amorphous InGaZnO4 of low density (4.75 g/cm³), O atom (bonded to 2 In and 1 Zn; 3.57 Å from the defect) at interstitial H (charge -1; as H on metal; nearest metals In at 1.8 Å, Ga at 3.0 Å, Ga at 3.0 Å, In at 3.0 Å and Zn at 3.1 Å) by HSE06 on r2SCAN geometries (remark: such values missed their lab check; a learned potential made the glass; usually not the lowest form at this charge) -> C_Q(¹⁷O) 4.79 MHz